First-principles data

rev-vdW-DF2 run on AlH(CH₃)₂(ad) → Al(CH₃)₂(ad) + H(ad) on Al/Sc-terminated Al₃Sc(111) precovered with CH₃ at 8.6 × 10¹⁴ cm⁻², surface cell area 1.16 nm² finished: Al-H distance in the transition state (breaking bond) = 2.27 Å, magnitude of the transition state's imaginary frequency (rigid slab) = 538 cm-1, net Bader charge on the adsorbate in the transition state = -0.62 e, zero-point correction to the forward barrier = -0.05 eV
rev-vdW-DF2 run on the reaction AlH2(N(CH3)3)* → AlH(N(CH3)3)* + H* on Al-terminated NiAl(100) finished: Al-H distance in the transition state (breaking bond) = 2.92 Å, magnitude of the transition state's imaginary frequency (rigid slab) = 462 cm-1, net Bader charge on the adsorbate in the transition state = -1.12 e, zero-point correction to the forward barrier = -0.06 eV
rev-vdW-DF2 run on the reaction AlH(CH3)2* → Al(CH3)2* + H* on Al-terminated RuAl(100) precovered with 6.5 CH3 per nm², 1.07 nm² cell (remark: the barrier may be too high, as the path starts above the reactants' lowest state; the layer rearranges into a higher form than its reference, and a lower one may exist) finished: Al-H distance in the transition state (breaking bond) = 2.13 Å, magnitude of the transition state's imaginary frequency (rigid slab) = 1025 cm-1, net Bader charge on the adsorbate in the transition state = -0.32 e, zero-point correction to the forward barrier = -0.10 eV